First-principles data

Task: estimate the HISS result for interstitial oxygen in amorphous In2O3 (at a site where it rests at charge 0 as a peroxide ion, with O bonded to In at 2.20 Å, In at 2.49 Å, In at 2.58 Å, In at 2.65 Å, and O bonded to In at 2.21 Å, In at 2.27 Å, In at 2.31 Å, Fermi level at the conduction band minimum, against ½O2) (remark: a learned potential made the glass; not checked against measurements, and a related check on crystals missed; a single hole may be bound too weakly; one site in one model; a lower form of another sort isn't counted).
Answer: formation energy (charge -1) 0.58 eV

Task: estimate the r2SCAN on HSE06 geometries result for the Mn-S pair (Mn_Ga–S_N) in wurtzite GaN (charge +1, spin 2, about Cs symmetry, nucleus: Ga with 4 N at 1.94 to 1.96 Å, 3.29 Å from the atom with the most spin, mean of 2 alike) (remark: the sign means little, as η is near 1).
Answer: quadrupole coupling eQVzz/h of ⁶⁹Ga 4.15 MHz

Q: What does HISS give for the Ga-vacancy pair (Ga_As–V_As) in ZB GaAs (overall spin moment 0 μB when the defect charge is +1, 1 μB when it is 0, metastable arrangement when it is 0)?
A: The mass-weighted displacement ΔQ between the charge states (+1/0) is 6.81 amu^½ Å and the largest displacement of an atom between the charge states (+1/0) is 0.57 Å.

Task: estimate the r2SCAN+rVV10//rev-vdW-DF2 result for the reaction cyclo[C(CH2CH3)(SiCl2)CHCHCHCH]* → cyclo[C(CH2CH3)(SiCl)CHCHCHCH]* + Cl* on Ni/Si-terminated NiSi(010) (axes b < a < c) (remark: not checked against measurements).
Answer: reaction energy (each species adsorbed separately) -0.30 eV

Task: estimate the PBEsol result for GaN:Mg,Ge (25 and 25 cat%, respectively), layered hexagonal structure with the layers fixed flat (zero stress, one Ga24Mg12Ge12N48 special quasirandom structure (SQS)) (remark: not checked against measurements).
Answer: lattice constant a 3.376 Å and lattice constant c 4.528 Å

Task: estimate the RPBE//rev-vdW-DF2 result for Pt(CH3)(cod) adsorbed on Pt(111) (cod: 1,5-cyclooctadiene) (remark: the same calculation in rev-vdW-DF2 missed its lab check).
Answer: formation energy (against Pt(s), CH4(g) and H2(g)) 10.20 eV

Task: estimate the HSE06 result for Au migration by the interstitial mechanism in MgO (Fm-3m) (path: the lowest for long-range travel, charge -1) (remark: a rival form or path lies close; not checked against measurements).
Answer: lowest principal value of the saddle's elastic dipole less the ground state's orientation average (positive if it expands the crystal) -16.4 eV, middle principal value of the saddle's elastic dipole less the ground state's orientation average (positive if it expands the crystal) 5.8 eV and highest principal value of the saddle's elastic dipole less the ground state's orientation average (positive if it expands the crystal) 14.6 eV

Task: estimate the transition-state theory with Eckart tunneling on PW6B95-D3(BJ)//ωB97X-D3(BJ) result for the gas-phase oxidative addition TaHCp2 + NH3 → TaH2(NH2)Cp2 (remark: the same calculation in ωB97M-V missed its lab check on rates; needs a change of spin, so may be far slower; another path, which needs no crossing of spins, may set the rate; may be far slower at low pressure; strong spin-orbit coupling is left out).
Answer: log10 of the rate constant in cm³ molecule⁻¹ s⁻¹ (100 °C, singlet path, high-pressure limit) -17.0, log10 of the rate constant in cm³ molecule⁻¹ s⁻¹ (200 °C, singlet path, high-pressure limit) -16.4, log10 of the rate constant in cm³ molecule⁻¹ s⁻¹ (300 °C, singlet path, high-pressure limit) -15.9 and log10 of the rate constant in cm³ molecule⁻¹ s⁻¹ (400 °C, singlet path, high-pressure limit) -15.6

Q: What does harmonic transition-state theory on RPBE//rev-vdW-DF2 give for the W(110) surface reaction step Al(CH3)3Cl(s) + WO2Cl(s) → Al(CH3)2Cl(s) + WO2(CH3)Cl(s), with (s) denoting an adsorbed surface species (remark: a bond is so stretched that an adsorbate may be little more than its pieces; only an estimate, as no saddle converged)?
A: The log10 of the forward rate constant in s⁻¹ (200 °C, per site at unit coverages) is -2.4, the log10 of the forward rate constant in s⁻¹ (300 °C, per site at unit coverages) is 0.1 and the log10 of the forward rate constant in s⁻¹ (400 °C, per site at unit coverages) is 1.8.

Q: What does HSE06 give for a substitutional Ni atom (Ni_Ge) in diamond-cubic Ge (lowest-energy structure taken separately for each charge)?
A: The lowest principal value of the elastic dipole (positive if it expands the crystal) (charge -2, Fermi level at the valence band top) is -3.5 eV, the middle principal value of the elastic dipole (positive if it expands the crystal) (charge -2, Fermi level at the valence band top) is -3.1 eV and the highest principal value of the elastic dipole (positive if it expands the crystal) (charge -2, Fermi level at the valence band top) is 3.3 eV.

Q: What does transition-state theory on HSE06-D3(BJ)//r2SCAN+rVV10 give for the reaction O-H* + O-GaEt2* → (O)2GaEt* + C2H6 (later ligand exchange; following O-H* + GaEt3 → O-GaEt2* + C2H6; the grafted Ga is bonded to one O and one OH of the surface) on hydroxylated rutile SnO2(110), with 4.7 terminal OH and 4.7 bridging OH per nm² (1.29 nm² cell) (remark: r2SCAN+rVV10 missed its lab check on barriers; a lower path may exist; other bonds change too; sensitive to the slab's thickness)?
A: The log10 of the rate constant of crossing the barrier in s⁻¹ (100 °C) is -4.1, the log10 of the rate constant of crossing the barrier in s⁻¹ (200 °C) is -0.6, the log10 of the rate constant of crossing the barrier in s⁻¹ (300 °C) is 1.6 and the log10 of the rate constant of crossing the barrier in s⁻¹ (400 °C) is 3.2.

Task: estimate the HSE06 on r2SCAN geometries result for an O atom (bonded to 2 In and 2 Zn at 2.03 to 2.24 Å) in amorphous In-Zn mixed oxide with a molar In-to-Zn ratio of 1:2 (sample 5, generated by quenching, no defect introduced) (remark: such values missed their lab check; a learned potential made the glass).
Answer: quadrupole coupling C_Q of ¹⁷O 4.34 MHz

Q: What does r²SCAN give for interstitial H near the interface of pseudomorphic In0.5Ga0.5As on InP(001) (7.0 Å into the InP from interface 1, bonded to 1 P at charge +1, bonded to 1 In at charge -1, Fermi level at the VBM of In0.5Ga0.5As, against H2 molecules) (remark: one site in one model; its depth differs with its charge; not checked against measurements)?
A: The formation energy (charge +1) is 0.79 eV and the formation energy (charge -1) is 1.97 eV.

Q: What does transition-state theory on r2SCAN+rVV10 with PBEsol's prefactor give for a single Ti adatom on 1 ML pseudomorphic Ti/Ta(110) (remark: not checked against measurements; functionals disagree on its spin; the added element's arrangement is assumed)?
A: The rate per path of hopping in the easiest direction (25 °C) is 5.3e+09 s⁻¹, the rate per path of hopping in the easiest direction (100 °C) is 1.8e+10 s⁻¹ and the rate per path of hopping in the easiest direction (250 °C) is 7.6e+10 s⁻¹.

Q: What does r2SCAN-D4/SMD//B3LYP-D4 give for the aqueous cleavage of the Si-O bond of Si(OSiH3)(OH)F-OSiH3 (a cluster model of SiO2) by HF2⁻ with NH4⁺ (3 further explicit waters, etchant at 1 mol/L, its parts already together, associative path) (remark: this method missed its lab check; the change with temperature is unreliable)?
A: The log10 of the Eyring rate per bond in s⁻¹ (80 °C, 1 mol/L of preassociated etchant) is 6.0.

Task: estimate the r2SCAN ΔSCF on r2SCAN+rVV10 geometries result for an O atom (bonded to Si and Ge of the surface) of reacted RuO4 (split into O2Ru (on Ge and Si), O (on Si) and O (on Ge and Si)) on Si0.5Ge0.5(100) with OH and H coadsorbed at the Si and Ge sites, respectively, of every dimer, on alternate sides of the row (adsorbed at a surface density of 0.82 × 10¹⁴ per cm²) (remark: not checked against measurements; one random arrangement of the alloy; other products may be lower).
Answer: core-level O 1s binding-energy shift (relative to O bonded to Ru in gaseous RuO4) -4.38 eV, initial-state part of the O 1s shift (relative to O bonded to Ru in gaseous RuO4) -2.92 eV and final-state (screening) part of the O 1s shift (relative to O bonded to Ru in gaseous RuO4) -1.46 eV